Calculated properties

Calculations on an O vacancy near the interface of SiO2 on Si(001) (0.0 Å into the Si from interface 1, total charge 0, reaction: Si-Si + H2 → Si-H + H-Si) with RPBE + transition-state theory with a kT/h prefactor (remark: one path at one site in one model; the reactants have a lower arrangement; not checked against measurements) yield a common logarithm of the forward rate coefficient in s⁻¹, with zero-point correction, at 125 °C of -3.1 and a common logarithm of the forward rate coefficient in s⁻¹, with zero-point correction, at 400 °C of 3.7.

Calculations on a C dangling bond back-bonded to three Si atoms near the interface of SiO$_{2}$ on the polar (0001) and (000-1) faces of 4H-SiC (0.8 Å into the 4H-SiC from interface 2, the C face, (000-1), of 4H-SiC against SiO2, total charge 0, reaction: C-H + HF → C-F + H2) with HISS + transition-state theory with a kT/h prefactor (remark: one path at one site in one model; more than one step, with one saddle converged; not checked against measurements) yield a common logarithm of the forward rate coefficient in s⁻¹, with zero-point correction, at 125 °C of -56.9, a common logarithm of the forward rate coefficient in s⁻¹, with zero-point correction, at 400 °C of -28.1, a log10(k$_{rev}$/s⁻¹) with zero-point energy correction at 125 °C of -31.1 and a log10(k$_{rev}$/s⁻¹) with zero-point energy correction at 400 °C of -12.9.

With r2SCAN + transition-state theory with a kT/h prefactor, we obtain for a Si dangling bond (backed by two Si and one Ge, a model of the Pb1 centre) near the interface of SiO2 on Si0.75Ge0.25(001) strained to Si (1.0 Å into the Si0.75Ge0.25 from interface 1, total charge 0, reaction: Si• + HF → Si-F + H) (remark: one path at one site in one model; a route with other bond changes is lower; an end point may not be fully relaxed; more than one step, with one saddle converged; the path dips below its start; not checked against measurements) a common logarithm of the forward rate coefficient in s⁻¹, with zero-point correction, at 125 °C of -6.4 and a common logarithm of the forward rate coefficient in s⁻¹, with zero-point correction, at 400 °C of 1.7.

With HISS + transition-state theory with a kT/h prefactor, we obtain for a near-interface Si dangling bond with three Si neighbours in HfO$_{2}$/SiO$_{2}$/Si(001) (0.4 Å into the Si from interface 1, the upper (001) face of Si against SiO2, total charge +1, reaction: Si-H + H in a bond of the channel → bare Si + H2) (remark: one path at one site in one model; the same calculation in HSE06 missed its lab check) a common logarithm of the forward rate coefficient in s⁻¹, with zero-point correction, at 125 °C of 1.0, a common logarithm of the forward rate coefficient in s⁻¹, with zero-point correction, at 400 °C of 6.1, a log10(k$_{rev}$/s⁻¹) with zero-point energy correction at 125 °C of 6.5 and a log10(k$_{rev}$/s⁻¹) with zero-point energy correction at 400 °C of 9.3.